* SrZnTe₂ (space group P3m1, #156), under an applied pressure of 0.5 GPa: GLLB-SC effective mass of electrons 0.13 m0
* ordered Ba₀.₅Sr₀.₅O (space group R3̄m, #166): GGA-PBE effective mass of electrons 0.51 m0
* ZrSnS2Se2 (space group P3m1), +2% uniaxial strain along [1-100]: PBE+D3(BJ) (remark: doubtful) effective mass of electrons 0.43 m0
* La₄N₂Te₃ (space group Pnnm, #58): GGA-PBE effective mass of electrons 0.67 m0
* Sc₃GaO₆ (space group R3, #146), (112̄0) in-plane biaxial strain of +3%: revTPSS effective mass of electrons 1.64 m0
* Ga₆AlInP₈ (space group Pm, #6), +1.6% strain along the [010] axis, no transverse cell relaxation: GGA-PBE effective mass of electrons 0.11 m0
* YSc3O6 (space group R3), +2.4% uniaxial strain along [0001]: GGA-PBE effective mass of electrons 1.57 m0
* CdSnO₂ (space group P4/nmm, #129): optB88-vdW effective mass of electrons 0.59 m0
* MoSeTe (space group R3m, #160): LDA effective mass of electrons 0.54 m0
* ilmenite-type MnGeO₃ (space group R3̄, #148), +2% strain along the [0001] axis, no transverse cell relaxation: GGA-PBEsol effective mass of electrons 0.30 m0
* Al4P2AsSb (space group Pmm2), at 6 GPa: PBE+D3 effective mass of electrons 0.26 m0
* rhombohedral CsGeBr₃ (space group R3m, #160), sheared by +1.5% between the [0001] and [112̄0] axes: GGA-PBEsol (remark: doubtful: the result may have an error that comes from the set-up or the analysis) effective mass of electrons 0.12 m0
* Ba2ZrTiO6 (space group Fm-3m), at 5 GPa: r²SCAN effective mass of electrons 0.64 m0
* ScGa₃O₆ (space group Cm, #8): mBJ effective mass of electrons 0.40 m0
* GeSi2N4 (space group Pm): GGA-PBE effective mass of electrons 0.48 m0
* BN (space group P6₃/mmc, #194): non-SCC DFTB+LJ (tight binding) effective mass of electrons 0.61 m0
* ordered Mo₀.₇₅W₀.₂₅Se₂ (space group Imm2, #44): rev-vdW-DF2 (remark: doubtful) effective mass of electrons 0.55 m0
* ZrSn₂GeSi₂N₈ (space group Pm, #6), uniaxial [001] strain of -4.5%: GGA-PBE effective mass of electrons 0.29 m0
* Ga3Al2N5 (space group R3m), +0.75% biaxial strain in the (0001) plane: BLYP+D3(BJ) effective mass of electrons 0.23 m0
* In2GaAlO6 (space group R3), +3% biaxial strain in the (0001) plane: GGA-PBEsol effective mass of electrons 0.20 m0
* KLaHfO₄ (space group P4/nmm, #129), same cell size and shape as KLaTiO₄: mBJ effective mass of electrons 2.23 m0
* MgSnO₂ (space group P4mm, #99), under an applied pressure of 6 GPa: LDA effective mass of electrons 0.43 m0
* NaInI₂O₆ (space group Pc, #7), (001) in-plane biaxial strain of -1.5%: GGA-PBEsol (remark: doubtful) effective mass of electrons 0.87 m0
* MnSe (space group R3̄m, #166), +2% (112̄0) biaxial strain, out-of-plane dimension fixed: GGA-PBEsol (remark: doubtful) effective mass of electrons 1.30 m0
* ScSi₂NbO₈ (space group I4̄m2, #119): GGA-PBEsol effective mass of electrons 1.83 m0
* WMo₂S₆ (space group P3m1, #156), uniaxial [112̄0] strain of +2%: GGA-PBEsol (remark: doubtful) effective mass of electrons 0.65 m0
* Ge3Si13 (space group Cm), +2% uniaxial strain along [100]: GGA-PBE effective mass of electrons 0.31 m0
* ordered Mg₀.₅Zn₀.₅Se (space group P3m1, #156): GGA-PBE effective mass of electrons 0.14 m0
* Ta₃N₅ (space group Imm2, #44), +3% (001) biaxial strain, out-of-plane dimension fixed: LDA effective mass of electrons 0.45 m0
* AlN, uniaxial [0001] strain of -1%: mBJ effective mass of electrons 0.34 m0
* Cs₂AgYCl₆ (space group Fm3̄m, #225): GGA-PBEsol effective mass of electrons 0.39 m0
* Li₂SnMoO₆ (space group R3, #146): SCAN effective mass of electrons 0.90 m0